Calculated properties

formula  symmetry  case  functional  result
MoW3Ta3  Cm  neutral Ta-site vacancy (VTa) (site 3 of 3), simulation box of 28 atoms  DFT-HSE06  density of states within about 0.4 eV of the Fermi energy 0.577 states/eV per atom
Ta2PtSe6  -  Mo on the Ta site (MoTa) in a sheet, 1 out of 6  r2SCAN-L  density of states within about 0.4 eV of the Fermi energy 0.215 states/eV per atom
Au2V3  I4/mmm  neutral Au-site vacancy (v_Au), simulation box of 25 atoms  MS0  density of states within about 0.4 eV of the Fermi energy 0.791 states/eV per atom
In8AuNi3  Ibam  -  SG4  density of states within about 0.4 eV of the Fermi energy 0.472 states/eV per atom
MoTa2N3  P-62m  -  DFT-HSE06  density of states within about 0.4 eV of the Fermi energy 0.444 states/eV per atom
Zn3Au4Ti  P4/mmm  neutral Ti-site vacancy (VTi), simulation box of 32 atoms  DFT-PBEsol  density of states within about 0.4 eV of the Fermi energy 0.496 states/eV per atom
Ga2CuRh4Y  P4/mmm  neutral Rh-on-Ga antisite (RhGa) (8-fold site), simulation box of 32 atoms  DFT-PBEsol  density of states within about 0.4 eV of the Fermi energy 0.737 states/eV per atom
HfZr2TaSe8  P2/m  -  optB88-vdW  density of states within about 0.4 eV of the Fermi energy 0.335 states/eV per atom
SnSc6Mg  P-6m2  -  AM05  density of states within about 0.4 eV of the Fermi energy 1.440 states/eV per atom
Sc6Y2O  Fm-3m  B on the O site (BO), 1 out of 4  DFT-HSE06  density of states within about 0.4 eV of the Fermi energy 1.156 states/eV per atom
Mg2ScNi9  R-3m  Ca substituting for Mg, 1 in 6  DFT-r2SCAN  density of states within about 0.4 eV of the Fermi energy 0.860 states/eV per atom; spin polarisation near the Fermi level -42.54 %; total spin magnetic moment of the cell 9.541 μB; highest spin moment of any atom 0.459 μB
GaGe2Bi  I-42d  As on the Ge site (AsGe), 1 out of 16  DFT-PBEsol  density of states within about 0.4 eV of the Fermi energy 0.212 states/eV per atom
CaMgCu  P31m  neutral Cu vacancy (next to 6 Ca and 3 Mg), 27-atom cell  DFT-PBEsol  density of states within about 0.4 eV of the Fermi energy 0.633 states/eV per atom
FeWNb14  P4/mmm  neutral Fe-on-Nb antisite (FeNb) (site 2 of 5), simulation box of 32 atoms  DFT-HSE06  density of states within about 0.4 eV of the Fermi energy 0.819 states/eV per atom
AlBa2  I4/mmm  -  DFT-PBEsol  density of states within about 0.4 eV of the Fermi energy 0.867 states/eV per atom
GaTa4C3  P6_3/mmc  -  DFT-HSE06  density of states within about 0.4 eV of the Fermi energy 0.259 states/eV per atom; VRH shear modulus G 161.4 GPa; isotropic Young's modulus in the Voigt–Reuss–Hill (VRH) scheme 401.0 GPa; elastic constant C11 476.7 GPa; elastic constant C12 169.0 GPa; elastic constant C13 164.9 GPa